Calculated properties

Compound & Symmetry & System & Method & Remark & Result \\
\hline
CaCu2SiS4 & I-42m & - & DFT-LDA & - & min. optical phonon freq. at Γ (imag. as negative) 53.60 cm-1 \\
Nb$_{2}$ZnC & P6$_{3}$/mmc & (10$\bar{1}$0)-plane biaxial strain: +1% & DFT (PBEsol) & - & min. optical phonon freq. at Γ (imag. as negative) 66.49 cm-1 \\
TaVN$_{2}$ & Pmma & - & DFT (PBEsol) & - & min. optical phonon freq. at Γ (imag. as negative) 123.9 cm-1; total EPC strength λ 0.375; electron mean free path (EMFP) at room temperature 7.288 nm \\
magnesium metatitanate perovskite & Pnma & - & DFT (PBEsol) & - & min. optical phonon freq. at Γ (imag. as negative) -128.5 cm-1 \\
RbSnAs & R3m & - & PET-MAD-S 1.6 (machine-learned potential) & - & min. optical phonon freq. at Γ (imag. as negative) 70.51 cm-1; direction-averaged lattice contribution to the thermal conductivity at room temperature 3.635 W m-1 K-1; lattice thermal conductivity perpendicular to the c axis at room temperature 4.222 W m-1 K-1; lattice thermal conductivity κ$_{L}$ along c at room temperature 2.461 W m-1 K-1; isotopically pure lattice thermal conductivity κ$_{pure}$ at room temperature, averaged over x, y and z 3.711 W m-1 K-1 \\
YAgSe2 & P212121 & - & DFT (PBEsol) & - & min. optical phonon freq. at Γ (imag. as negative) 32.06 cm-1 \\
alpha-vanadium(V) oxide & Pmmn & uniaxially strained by +4.5% along [010], zero transverse strain & HSE06 hybrid DFT & doubtful: it relaxed to a cell whose proportions differ from the given one's by over 8% & min. optical phonon freq. at Γ (imag. as negative) 63.95 cm-1 \\
PdSe$_{2}$Br$_{2}$Cl$_{4}$ & P$\bar{1}$ & at 4 GPa & HSE06+D3 & - & min. optical phonon freq. at Γ (imag. as negative) 48.83 cm-1 \\